Within PBE+D3, Si2CGe (Pmc21) is found to have a N(E) within ~0.2 eV of E_F of 0.089 states/eV per atom.
Within GGA-PBE, wurtzite BP (P63mc) is found to have a computed largest spacing between adjacent energy levels near the Fermi level of 0.987 eV and a computed E_gap (HOMO-LUMO) of 0.987 eV. Measurements on BP (F-43m) find a band gap of 2.0 eV (298 K).